| crystal | symmetry | method | bulk modulus [GPa] |
|---|---|---|---|
| NaLa2TaS6 | P21/c | MACE-MPA-0+D3(BJ) (machine-learned potential) | 66 |
| InPd₅Sb | P4/mmm | DFT (PBEsol) | 160 |
| B₄MoTa₂ | Immm | DFT (PBEsol) | 311 |
| CuGaGe | F-43m | hybrid DFT (HSE06) | 86 |
| AgBiK₂Rb₃Sb | R3m | revPBE0 | 13 |
| Ge₂LaPdZn | I-4m2 | hybrid DFT (HSE06) | 99 |
| As₃LiSi₂ | Imm2 | hybrid DFT (HSE06) | 58 |
| HfNa₂O₃ | C2/c | DFT (PBEsol) | 65 |
| PbSn₃Te₄ | Pm-3m | PET-OMAD-S (machine-learned potential) | 42 |
| ilmenite-type CaO₃Pb | - | PBE0 | 121 |
| Pd₅PtV₂ | I4/mmm | SevenNet-0 (machine-learned potential) | 167 |
| LaPtSiSn₂ | I4mm | PET-OMat-S (machine-learned potential) | 85 |
| Ti3RhZn2 | P4mm | DFT (r2SCAN) | 140 |
| CaGaNbOs | F-43m | DFT (PBEsol) | 155 |
| Cu₂Ga₂MgSc | P-3m1 | PET-OMAD-S (machine-learned potential) | 81 |
| Ga₂InN₃Zr₆ | C2/m | DFT (PBEsol) | 149 |
| LiNOTi | Pmmn | MACE-MPA-0+D3(BJ) (machine-learned potential) | 148 |
| PdSbV₆ | Pm-3 | DFT (PBEsol) | 196 |
| BiHfLaO₆ | P312 | DFT (PBEsol) | 124 |
| B₄HfMo | Immm | DFT (PBEsol) | 289 |
| BaCu₂Sr | P4/mmm | DFT (PBEsol) | 31 |
| Zn6S5Te | P3m1 | Stillinger-Weber (force field) | 105 |
| Be₂Mg₂Se₃Te | R3m | DFT (PBEsol) | 53 |
| BIn₂LaRu₂ | P4/mmm | hybrid DFT (HSE06) | 134 |